orthorhombic Al3BP3As (Pmm2) by mTASK -> calculated Eg (direct) 1.798 eV